First-principles data

When an O atom (bonded to 2 Ga and 1 Zn at 1.86 to 1.95 Å) in low-density a-InGaZnO4 (ρ = 4.75 g/cm³) (defect-free quenched configuration #6) is calculated with DFT-r2SCAN (remark: such values missed their lab check; a learned potential made the glass), the ¹⁷O quadrupolar coupling constant C_Q is 5.75 MHz and the EFG asymmetry parameter η is 0.27.